R3m BaTiO3(11-20) on Fd-3m La2Zr2O7(110) by r2SCAN+rVV10 => work of separation per unit area 1.15 J/m², minimum interfacial distance 1.88 Å, dipole-induced potential shift at the interface 0.54 eV
cubic RuAl(110) with a cubic ErSb(100) overlayer by r2SCAN+rVV10 => work of separation per unit area 2.52 J/m², minimum interfacial distance 2.59 Å, work function difference (ErSb minus RuAl) -0.75 eV